At the r2SCAN+rVV10 level, a free-standing (001) film of 5 cation layers cut from antipolar orthorhombic (Pbca) HfO2 (indexed on a 10.0 × 5.2 × 5.0 Å cell, bare) (remark: the same calculation in HSE06 missed its lab check; the k-mesh can miss a band edge) shows an ionization energy from the bulk VBM averaged over both surfaces of 7.86 eV.